First-principles data

crystal & symmetry & theory & result \\
\hline
N6 Sc1 Y5 & C2/m, monoclinic & HSE06 & computed minimum vertical gap between the valence and conduction bands 1.58 eV \\
Fe8Ni & I4/mmm & r²SCAN & net magnetic moment μ 2.48 Bohr magnetons per atom \\
Cu2GeTeS2 & Imm2 & r²SCAN & r2SCAN high-frequency relative permittivity 11.92 \\
As1 Mg2 P3 Sn2 & C2, monoclinic & r²SCAN & net magnetic moment μ 0.00 Bohr magnetons per atom \\